Task: estimate the transition-state theory on HSE06-D3(BJ)//r2SCAN+rVV10 result for the reaction O-AlMe2* + H2O2 → O-AlMe(OMe)* + H2O (oxidant's insertion; following O-H* + AlMe3 → O-AlMe2* + CH4; the grafted Al is bonded to one O and one OH of the surface) on α-cristobalite SiO2(101) at a hydroxyl coverage of 4.9 nm⁻² (one OH per silanol Si) (simulation cell of area 1.63 nm²) (remark: not checked against measurements; a lower path may exist).
Answer: log10 reaction rate (s⁻¹ per free site, from the gas, 1 Torr, 100 °C) 0.2, log10 reaction rate (s⁻¹ per free site, from the gas, 1 Torr, 200 °C) 0.9, log10 reaction rate (s⁻¹ per free site, from the gas, 1 Torr, 300 °C) 1.4, log10 reaction rate (s⁻¹ per free site, from the gas, 1 Torr, 400 °C) 1.8, log10 of the first-order rate constant in s⁻¹ for barrier crossing from the adsorbed state at 100 °C 1.1 and log10 of the first-order rate constant in s⁻¹ for barrier crossing from the adsorbed state at 200 °C 3.9

Q: What does transition-state theory on RPBE//r2SCAN+rVV10 give for the etch step (*N)2(*NH)SiF + H2O(g) → (*N)2SiF(OH)···*NH2 (H2O adding across the Si-N back bond (to *NH)) on a-Si3N4 (4.3 F nm⁻², 4.3 NH nm⁻²) (Si with F at 1.59 Å and N at 1.69, 1.80 and 1.84 Å in the initial state, 1.16 nm² per cell) (remark: r2SCAN+rVV10 missed its lab check on barriers; its edge-sharing tetrahedra may be unusually reactive; one patch of a glass that a learned potential made; one site of one small amorphous model; the surface is metastable, as it has a lower form)?
A: The log10 reaction rate (s⁻¹ per free site, from gas, 1 Torr, 25 °C) is -29.1, the log10 reaction rate (s⁻¹ per free site, from gas, 1 Torr, 250 °C) is -15.9, the log10 reaction rate (s⁻¹ per free site, from gas, 1 Torr, 600 °C) is -8.8 and the base-10 logarithm of the first-order rate constant in s⁻¹ for reaction of the adsorbed reactant at 25 °C is -20.8.

Task: estimate the transition-state theory on rev-vdW-DF2//r2SCAN+rVV10 result for the etch step H2O2(g) → H2O (near the surface, with no covalent bond to it) + O (on the site's own Si and its neighbour H), with the surface's Si-H (the named bond) parted (the first reaction of H2O2 near the Si-H end group's bond of (*Si)(*SiH)2SiH) on Si(110) with a monolayer of H (one on each outermost Si atom) (in-plane cell area of 1.25 nm²) (remark: r2SCAN+rVV10 missed its lab check on barriers; another bond may react more easily).
Answer: log10 reaction rate (s⁻¹ per free site, from gas, 1 Torr, 25 °C) -3.5, log10 reaction rate (s⁻¹ per free site, from gas, 1 Torr, 250 °C) -0.6, log10 reaction rate (s⁻¹ per free site, from gas, 1 Torr, 600 °C) 1.2, base-10 logarithm of the first-order rate constant in s⁻¹ for reaction of the adsorbed reactant at 25 °C 2.6 and base-10 logarithm of the first-order rate constant in s⁻¹ for reaction of the adsorbed reactant at 250 °C 6.6

Task: estimate the transition-state theory on rev-vdW-DF2//r2SCAN+rVV10 result for the reaction GeH3SiH3(g) → GeH2SiH3* + H* (dissociative adsorption) at neighbouring atoms of two dimers in one row (bare Ge and bare Ge) on clean germanium (001) surface with a 2×1 reconstruction (surface supercell of 2.56 nm²) (remark: r2SCAN+rVV10 missed its lab check on barriers).
Answer: base-10 logarithm of the per-site rate (s⁻¹, per free site) of barrier crossing from the gas at 1 Torr and 300 °C 0.3, base-10 logarithm of the per-site rate (s⁻¹, per free site) of barrier crossing from the gas at 1 Torr and 400 °C 0.4, base-10 logarithm of the per-site rate (s⁻¹, per free site) of barrier crossing from the gas at 1 Torr and 500 °C 0.5, log₁₀ of the first-order rate constant for reaction from the adsorbed state, in s⁻¹, at 300 °C 7.4, log₁₀ of the first-order rate constant for reaction from the adsorbed state, in s⁻¹, at 400 °C 8.1 and log₁₀ of the first-order rate constant for reaction from the adsorbed state, in s⁻¹, at 500 °C 8.6

Task: estimate the transition-state theory on HSE06-D3(BJ)//r2SCAN+rVV10 result for the reaction Cr(CO)6 → Cr(CO)5* + CO (neutral ligand's displacement) on hydroxylated monoclinic HfO2(-111), with 2.3 terminal OH and 2.3 bridging OH per nm² (1.31 nm² cell) (remark: not checked against measurements; the barrier may be largely the molecule's release from another site).
Answer: base-10 logarithm of the per-site rate (s⁻¹, per free site) of barrier crossing from the gas at 1 Torr and 100 °C -7.8, base-10 logarithm of the per-site rate (s⁻¹, per free site) of barrier crossing from the gas at 1 Torr and 200 °C -5.8, base-10 logarithm of the per-site rate (s⁻¹, per free site) of barrier crossing from the gas at 1 Torr and 300 °C -4.5 and base-10 logarithm of the per-site rate (s⁻¹, per free site) of barrier crossing from the gas at 1 Torr and 400 °C -3.6